| compound | case | method | remark | singlet-to-triplet excitation energy [eV] |
|---|---|---|---|---|
| free-standing 6-cation-layer (01-11) slab of hexagonal P-3m1 La₂O₃ | indexed on a 3.9 × 3.9 × 6.1 Å cell, 2×1 supercell, 2 extra O per face bound as peroxide, per 55 Å² cell | r2SCAN+rVV10 | not checked against measurements; rough | 4.4 |